Task: estimate the DFT-HSE06 result for Li2Si3O7 (Pbcm) (under uniaxial strain of +1.6% in the [100] direction).
Answer: electron effective mass m* 0.55 m_0

Q: What does EAM (force field) give for Ag7Au3 (C2/m)?
A: The shear modulus (VRH average) is 34.19 GPa, the Young's modulus (Voigt–Reuss–Hill average) is 93.45 GPa, the ν_VRH is 0.366, the longitudinal sound velocity vl (polycrystalline) is 3.493 km s⁻¹, the polycrystalline shear wave velocity is 1.604 km s⁻¹ and the Debye temperature derived from elastic moduli is 210.0 K.

Task: estimate the DFT-r2SCAN result for Sc2TiC2 (C2/m).
Answer: formation energy per atom -0.68 eV per atom

Q: What does rVV10+SOC give for FeOCl (P2/c) (on the lattice of FeOBr)?
A: The net magnetization is 0.00 Bohr magnetons per atom.